Simulation summary

Formula, Space group, Theory, Result
NdCuO3, R-3c, DFT-HSE06, calculated density 7.63 g/cm³; E_hull (compound itself excluded from the hull) 86 meV atom⁻¹
monoclinic Sc₂GaO₄, "C2/c, #15", DFT-r2SCAN, "computed smallest direct band-gap energy Eg,dir 2.92 eV"